We ran PBEsol on HSE06 geometries on the F-C pair (F(i)–C(O)) in α-quartz silicon dioxide in P3_221 (charge 0, spin 1/2, about C1 symmetry, nucleus: Si with 3 O at 1.61 Å and 1 C at 1.82 Å, 1.82 Å from the atom with the most spin, mean of 2 alike) and found that its net spin on the atom (in its Voronoi cell) is 0.023 electrons. We ran HSE06 hybrid DFT on P on Si's site next to P on Si's site in beta-Si3N4 in P63/m (charge +1, spin 1/2, about C1 symmetry, nucleus: P with 4 N at 1.58 to 1.67 Å, part of the defect, 3.11 Å from the atom with the most spin) (remark: this charge is never the stable one) and found that its net spin on the atom (in its Voronoi cell) is 0.047 electrons, its net s spin on the atom (in its PAW sphere) is 0.005 electrons, its net p spin on the atom (in its PAW sphere) is 0.017 electrons and its net d spin on the atom (in its PAW sphere) is 0.020 electrons. We ran HSE06 hybrid DFT on a native Ge interstitial in α-germanium (at the measured lattice, charge +1, spin 1/2, about Cs symmetry, nucleus: Ge with 4 Ge at 2.44 to 2.45 Å, 5.68 Å from the atom with the most spin, mean of 2 alike) (remark: this charge is never the stable one) and found that its net spin on the atom (in its Voronoi cell) is 0.023 electrons, its net s spin on the atom (in its PAW sphere) is 0.004 electrons and its net p spin on the atom (in its PAW sphere) is 0.013 electrons. We ran r2SCAN on HSE06 geometries on a native O interstitial in cubic yttria in Ia-3 (charge +1, spin 1/2, about C1 symmetry, nucleus: Y with 6 O at 2.16 to 2.32 Å, 2.29 Å from the atom with the most spin) and found that its net spin on the atom (in its Voronoi cell) is -0.006 electrons.